Calculated properties

Crystal, Symmetry, Functional, Result
AuS, C2/m, r²SCAN+rVV10, energy cost of exfoliation per unit area (ΔE_exf) 25.6 meV/Å^2; exfoliation energy without dispersion correction 8.3 meV/Å^2
TmPt2Sn(10-13) surface, P6_3/mmc, RPBE, DFT (RPBE) adsorption energy for C* 2.73 eV; *CH3 adsorption energy ΔE from RPBE 0.49 eV; DFT-RPBE adsorption energy of atomic carbon minus that of CH3 2.24 eV